Computed values

formula	space group	case	method	remark	result
monoclinic ZrO2	P21/c, no. 14	vacancy–F complex (V_O–F_O), charge 0, spin 1/2, on the O site with 4 Zr at a mean 2.21 Å and the O site with 3 Zr at a mean 2.09 Å, about C1 symmetry, nucleus: F with 3 Zr at 2.14 to 2.27 Å, part of the defect, 2.23 Å from the atom with the most spin	DFT-HSE06	in a test radical the isotropic part was over 25% off the all-electron value	smallest-magnitude ¹⁹F HFC tensor principal component -4.26 MHz; ¹⁹F principal hyperfine coupling constant (intermediate in magnitude) -5.02 MHz; principal value of A(¹⁹F) with the largest magnitude 55.0 MHz; core spin-polarization component of the ¹⁹F isotropic HFCC -10.9 MHz
wurtzite AlN with Lu on 33.3% of the cation sites	-	(0001) film at -1% biaxial strain, one quasi-random Al32Lu16N48 cell, single domain	DFT-PBEsol	not checked against measurements	elastic stiffness coefficient c11 (Voigt notation) 276 GPa; elastic stiffness coefficient c12 (Voigt notation) 141 GPa; elastic stiffness coefficient c13 (Voigt notation) 127 GPa; elastic stiffness coefficient c33 (Voigt notation) 228 GPa; elastic stiffness coefficient c44 (Voigt notation) 77 GPa
single gas-phase pair of neutral Li and Rh atoms	-	lowest-energy electronic solution found, head-on encounter, energy as ECM	scalar-relativistic ωB97M-V	not checked against measurements	minimum internuclear distance at a collision energy of 1 eV 1.522 Å; minimum internuclear distance at a collision energy of 3 eV 1.353 Å; minimum internuclear distance at a collision energy of 10 eV 1.137 Å; minimum internuclear distance at a collision energy of 30 eV 0.931 Å; minimum internuclear distance at a collision energy of 100 eV 0.697 Å; minimum internuclear distance at a collision energy of 300 eV 0.4973 Å
SiOCH model surface of methylated a-SiO2 (2.8 Si-CH3/nm², 1.4 OH/nm²)	-	imidazole adsorbed, 1.45 nm² supercell	rev-vdW-DF2//r²SCAN+rVV10	not checked against measurements; one patch of a glass that a learned potential made; the slab may have a lower form	non-dissociative adsorption energy (negative if bound) -1.04 eV
α-Al2O3	-	Hf–C complex (Hf_Al–C_O), charge +1, C1 symmetry, local vibrational mode: the only one	RPBE at r²SCAN's lattice	its lab check passed, but had no case like this; may lie within the host's longitudinal optical band	harmonic vibrational frequency 916 cm^-1
IrF4	Fdd2, no. 43	-	RPBE//rev-vdW-DF2	not checked against measurements; open d shells are described poorly without a U	formation enthalpy -1.3 eV atom⁻¹
pristine TiN(100)	-	pentanenitrile adsorbed, 1.16 nm² supercell	r²SCAN+rVV10	not checked against measurements	non-dissociative adsorption energy (negative if bound) -1.06 eV
reaction Ru(EtCp)(dmpd)* → Ru(dmpd)* + (EtCp)* on Ru(0001) precovered with 0.6 (EtCp) per nm²	-	1.59 nm² cell, dmpd: 2,4-dimethylpentadienyl	optB88-vdW//rev-vdW-DF2	the same calculation in rev-vdW-DF2 missed its lab check on clean surfaces' barriers; any barrier to entering the layer is left out; DFT didn't follow the whole path; the saddle is mainly another motion than the bond's breaking	TS energy vs. gas-phase reactant -0.19 eV